DFT results

Within transition-state theory on HSE06-D3(BJ)//r2SCAN+rVV10 with a ωB97M-V cluster correction, the reaction GeCl2(g) → GeCl2* (addition to dangling bonds; the Ge atom bridges the two sites) at two bonded surface atoms (bare Ge and bare Ge) on otherwise H-covered Si(110) (1.25 nm² cell) (remark: r2SCAN+rVV10 missed its lab check on barriers; a barrierless path may exist) is found to have a lg(k/s⁻¹), adsorbed state → TS, at 1000 °C of 11.5.
Within transition-state theory on r2SCAN+rVV10, the reaction GeH3CH3(g) → GeH2CH3* + H* (dissociative adsorption) at two bonded surface atoms (bare Si and bare Si) on otherwise H-passivated Si(110) surface (1.25 nm² cell) (remark: this method missed its lab check on barriers) is found to have a lg(k/s⁻¹), adsorbed state → TS, at 800 °C of 10.5 and a lg(k/s⁻¹), adsorbed state → TS, at 1000 °C of 10.8.
Within transition-state theory on RPBE//r2SCAN+rVV10, the reaction O-MoOCl3* + H2O → O-MoOCl2(OH)* + HCl (co-reactant's ligand exchange; following O-H* + MoOCl4 → O-MoOCl3* + HCl; the grafted Mo is bonded to one O of the surface) on α-cristobalite SiO$_2$(101) with 4.9 single Si-OH groups per nm² (1.63 nm² cell) (remark: r2SCAN+rVV10 missed its lab check on barriers; the products lie above the transition state) is found to have a lg(k/s⁻¹), adsorbed state → TS, at 300 °C of 8.1 and a lg(k/s⁻¹), adsorbed state → TS, at 400 °C of 8.7.